Simulation summary

r2SCAN molecular dynamics predicts that the recoil ejection of S from the surface of reconstructed clean m-HfO2(001) surface, subsequently with S substituted for O at 11.4 nm⁻² (outward normal impulse on the sulfur atom, bound to the surface via 6 hafnium neighbors and recessed 1.84 Å from the highest atom, 1.06 nm² simulation cell at 0 K) (remark: not checked against measurements; it passes close to another atom) has a minimum recoil kinetic energy needed to escape the surface of 9.83 eV and a ratio of threshold recoil energy to frozen-atom removal energy of 1.48.